DFT results

Na2LaBiSe2S2 (space group P2/m) by PBEsol => K0 39 GPa
Y2AgSi (space group Amm2) by HSE06 => K0 76 GPa